{"formula": "Fm-3m TiN(100) on Pa-3 PdSb2(100)", "xc": "r2SCAN+rVV10", "work of separation [J/m²]": 1.07, "shortest distance across the interface [Å]": 2.84, "contact potential Vc [eV]": -1.82}
{"formula": "I4/mmm ZrH2(101) on Fm-3m TiC(100)", "xc": "r2SCAN+rVV10", "work of separation [J/m²]": 2.86, "shortest distance across the interface [Å]": 1.99, "contact potential Vc [eV]": -0.993}
{"formula": "Pnma SrCaSn(001) on Fddd InOF(100)", "xc": "r2SCAN+rVV10", "work of separation [J/m²]": 2.33, "shortest distance across the interface [Å]": 2.17, "interface dipole (ID) [eV]": -2.96}
{"formula": "NaBr(100)/Ge2As2Te5(0001)", "xc": "r2SCAN+rVV10", "work of separation [J/m²]": 0.208, "shortest distance across the interface [Å]": 3.54, "interface dipole (ID) [eV]": -0.00283}
{"formula": "Ag(100)/ZnSe2(100)", "xc": "r2SCAN+rVV10", "remark": "this method failed a lab check: work of separation", "work of separation [J/m²]": 1.19}
{"formula": "YH2(111)/La4Ti3O12(0001)", "xc": "r2SCAN+rVV10", "remark": "this method failed a lab check: work of separation", "work of separation [J/m²]": 0.790}
{"formula": "I4/mcm Pt3Ge(112) on Pnma PtSi(101)", "xc": "r2SCAN+rVV10", "work of separation [J/m²]": 3.09, "shortest distance across the interface [Å]": 2.31, "contact potential Vc [eV]": 0.0110}
{"formula": "BaGeO3(001)/InN(10-10)", "xc": "r2SCAN+rVV10", "work of separation [J/m²]": 1.37, "shortest distance across the interface [Å]": 2.16, "interface dipole (ID) [eV]": -1.70}